LiOsMoO$_6$ (P1, No. 1) by DFT-r2SCAN -> calculated E$_g$ 0.42 eV